Simulation summary

Q: What does HSE06 give for CoHf<sub>3</sub>Sb<sub>2</sub>Zr<sub>3</sub> [P-62m]?
A: The bulk modulus is 132 GPa.

Q: What does r2SCAN give for Mn<sub>4</sub>Ti<sub>5</sub>W [P4/mmm] (at 4 GPa)?
A: The bulk modulus is 211 GPa.

Q: What does PET-OMAD-S (machine-learned potential) give for Ga<sub>4</sub>HfSc [F-43m]?
A: The bulk modulus is 97 GPa.

Task: estimate the SevenNet-l3i5 (machine-learned potential) result for C<sub>5</sub>Cr<sub>2</sub>Ta<sub>2</sub>Ti [R3m].
Answer: bulk modulus 264 GPa

Q: What does PBEsol give for Ag<sub>2</sub>BePbS<sub>4</sub> [I-42m]?
A: The bulk modulus is 66 GPa.

Q: What does EAM (force field) give for CuMoPdPt [F-43m] (remark: doubtful: the cell is unstable against strain in DFT)?
A: The bulk modulus is 159 GPa.

Q: What does PET-OMAD-S (machine-learned potential) give for Al<sub>5</sub>HfRh<sub>2</sub> [Cm]?
A: The bulk modulus is 123 GPa.

Task: estimate the PET-OMat-S (machine-learned potential) result for Fe<sub>2</sub>MnNi<sub>5</sub> [I4/mmm].
Answer: bulk modulus 169 GPa

Task: estimate the PET-OMAD-S+D3(BJ) (machine-learned potential) result for As<sub>2</sub>Bi<sub>6</sub>Sc<sub>3</sub>Y<sub>5</sub> [R-3m].
Answer: bulk modulus 73 GPa

Task: estimate the EAM (force field) result for MoNi<sub>2</sub>TaTi<sub>2</sub> [P4mm] (remark: doubtful: it relaxed to a cell whose proportions differ from the given one's by over 8%).
Answer: bulk modulus 142 GPa

Task: estimate the SevenNet-l3i5 (machine-learned potential) result for Co<sub>2</sub>GeMg<sub>2</sub> [P4/mbm].
Answer: bulk modulus 92 GPa

Task: estimate the r2SCAN result for Cr<sub>4</sub>Hf<sub>2</sub>MoTa [Pmmm].
Answer: bulk modulus 188 GPa